GGA-PBEsol predicts that an arsenic-for-selenium substitution (AsSe) in Ge₄SSeTe₂ (Pm) (1 of 4 replaced) has a substitution energy of 0.7 eV.
GGA-PBEsol gives an indium-for-aluminum substitution (InAl) in Au₄Al (R-3m) (1 of 7 replaced) a substitution energy of 1.0 eV.
PET-OMat-S (machine-learned potential) gives a strontium-for-potassium substitution (SrK) in KBi₂ (I4₁/amd) (+3.6% biaxial strain in the (001) plane, 1/8 doping) a substitution energy of -0.5 eV.
r2SCAN meta-GGA gives a molybdenum-for-niobium substitution (MoNb) in NbRh (P4/mmm) (1 of 16 replaced) (remark: doubtful) a substitution energy of 0.2 eV.
rVV10 gives P substituting for S (site 4 of 4) in Sn2S2SeTe (P1) (1 in 8) a substitution energy of 1.2 eV.
DFT-LDA gives Bi substituting for Te in PtMoSe3Te (P3m1) (1 in 4) (remark: doubtful: it includes the strain energy of another functional's geometry) a substitution energy of 1.0 eV.
PET-OMat-S (machine-learned potential) predicts that a zirconium-for-titanium substitution (ZrTi) in HfTi₂N₃ (P-3m1) (1 of 8 replaced) has a substitution energy of 0.1 eV.
GGA-PBE predicts that a palladium-for-copper substitution (PdCu) (12-fold site) in cuprostibite (dicopper antimonide) (1 of 16 replaced) has a substitution energy of -0.8 eV.
PET-OMat-S (machine-learned potential) predicts that a bismuth-for-arsenic substitution (BiAs) (site 4 of 5) in Ga₃Al₂As₅ (Cm) (1 of 15 replaced) has a substitution energy of 1.2 eV.
GGA-PBEsol gives a lanthanum-for-calcium substitution (LaCa) in calcium hydride fluoride (F-43m) (1 of 8 replaced) a substitution energy of 1.3 eV.
GGA-PBEsol gives a gallium-for-titanium substitution (GaTi) in Mg₂TiGeO₆ (R3) (1 of 4 replaced) a substitution energy of 5.8 eV.
GGA-PBEsol predicts that La substituting for Zr in ZrSiC2 (P63mc) (1 in 8) has a substitution energy of 2.7 eV.
PET-OMat-S (machine-learned potential) gives a bismuth-for-tungsten substitution (Bi_{W}) (site 2 of 2) in W₂MoVS₈ (Pmm2) (1 of 4 replaced) (remark: doubtful: it includes the strain energy of another functional's geometry) a substitution energy of 5.5 eV.
GGA-PBE gives a lead-for-aluminum substitution (PbAl) (4-fold site) in CaInAl₂As (P3m1) (1 of 12 replaced) a substitution energy of 0.5 eV.
rVV10 predicts that In substituting for Ge in MgGe2Br6 (P-3m1) (1 in 8) has a substitution energy of 0.1 eV.
GGA-PBE gives a bismuth-for-antimony substitution (BiSb) in pyrargyrite silver thioantimonite (1 of 4 replaced) (remark: doubtful: it includes the strain energy of another functional's geometry) a substitution energy of 0.0 eV.
PW91 gives Mg substituting for Fe in La2FeAlO6 (R-3) (1 in 4) (remark: doubtful: it includes the strain energy of another functional's geometry) a substitution energy of -3.3 eV.
DFT-LDA gives Se substituting for S (next to 2 Sn and 1 Zr) in ZrSnS4 (P2/m) (1 in 16) (remark: doubtful: it includes the strain energy of another functional's geometry) a substitution energy of 0.4 eV.
PET-OMat-S (machine-learned potential) predicts that a selenium-for-bromine substitution (SeBr) (site 2 of 2) in cesium tetrafluorobromate (C2/m) (1 of 4 replaced) has a substitution energy of -1.5 eV.
PET-OMat-S (machine-learned potential) gives Zn substituting for In (next to 9 In and 3 Sn) in Ag3In3Sn2 (P3m1) (1 in 12) a substitution energy of 0.3 eV.
DFT-LDA gives a zinc-for-silver substitution (ZnAg) (next to 1 Br and 3 Cl) in Ag₂ClBr (P3m1) (1 of 18 replaced) (remark: doubtful: it includes the strain energy of another functional's geometry) a substitution energy of -0.1 eV.
GGA-PBE predicts that a molybdenum-for-tungsten substitution (MoW) in tetragonal tungsten trioxide (P4/ncc) (1 of 8 replaced) (remark: doubtful: it includes the strain energy of another functional's geometry) has a substitution energy of 0.8 eV.
r2SCAN meta-GGA predicts that V substituting for Re in TiReSi (P31m) (1 in 9) has a substitution energy of 0.7 eV.
GGA-PBEsol gives a cadmium-for-indium substitution (CdIn) (site 1 of 2) in In₂Ga₃As₅ (Cm) (1 of 6 replaced) a substitution energy of 0.7 eV.